Simulation summary

At the transition-state theory on r²SCAN+rVV10 level, the reaction Ru(C6H6)(chd) → Ru(C6H6)* + chd (with further changes of bonds; Ru(C6H6)(chd) = (benzene)(1,3-cyclohexadiene)ruthenium) on methyl-functionalized amorphous SiO2 (model of SiOCH) with 2.8 Si-CH3/nm² and 1.4 OH/nm² (A = 1.45 nm², P = 10 Pa) (remark: this method missed its lab check on sticking probabilities; a lower path may exist; one patch of a glass that a learned potential made; other bonds change too; the adsorbed product is no minimum; the slab may have a lower form; with estimated vibrations) shows a log10 of the net rate per site in s⁻¹ at 150 °C, for this reaction in the absence of competing ones of -18.2, a log10 of the net rate per site in s⁻¹ at 250 °C, for this reaction in the absence of competing ones of -15.2, a log10 of the net rate per site in s⁻¹ at 350 °C, for this reaction in the absence of competing ones of -13.2 and a log10 of the net rate per site in s⁻¹ at 450 °C, for this reaction in the absence of competing ones of -11.7.